Simulation summary

crystal & space group & lab value & method & E$_f$ [eV atom⁻¹] \\
\hline
B4AsP3 & Pmn21 & - & r2SCAN meta-GGA & -0.37 \\
MgWC2 & R-3m & - & r2SCAN meta-GGA & 0.24 \\
Ga$_2$S$_3$ (digallium trisulfide) & P$\bar{3}$m1 & Ga2S3 (Cc): formation enthalpy = -516.3 kJ/mol, or -1.07 eV/atom (298 K) & r2SCAN+rVV10 & -0.75 \\
HfTiPd2 & I4/mmm & - & r2SCAN meta-GGA & -0.56 \\
AgAlTe2 & I-42d & - & r2SCAN+rVV10 & -0.40 \\
MgZr$_2$Cu$_2$ & P4/mbm & - & r2SCAN meta-GGA & -0.14 \\
Li$_2$Sn$_2$TeSe$_2$ & R$\bar{3}$m & - & r2SCAN+rVV10 & -0.77 \\
Ge$_2$TeI$_2$ & R$\bar{3}$m & - & r2SCAN+rVV10 & -0.17 \\
Ti$_2$CuAu$_3$In$_2$ & P$\bar{4}$m2 & - & HSE06 hybrid DFT & -0.28 \\
NaMgAlH$_6$ & P321 & - & r2SCAN meta-GGA & -0.19 \\
AlSn$_3$SbI$_8$Cl$_4$ & P$\bar{3}$ & - & r2SCAN meta-GGA & -0.81 \\
CuV$_4$S$_8$ & F$\bar{4}$3m & - & r2SCAN meta-GGA & -1.02 \\
CsSc3Ir11Sb2 & P4/mmm & - & r2SCAN meta-GGA & -0.54 \\
CaMgS$_2$ & R$\bar{3}$m & - & HSE06 hybrid DFT & -1.93 \\
PaFe$_2$Ga & Fm$\bar{3}$m & - & r2SCAN meta-GGA & 0.00 \\
BaSc$_{31}$S$_{32}$ & P4/mmm & - & r2SCAN meta-GGA & -2.08 \\